Simulation summary

| crystal | symmetry | functional | calculated electronic band gap [eV] |
|---|---|---|---|
| ordered Mg2ZrSi0.5Ge0.5N4 | P1, No. 1 | HSE06@PBE | 3.9 |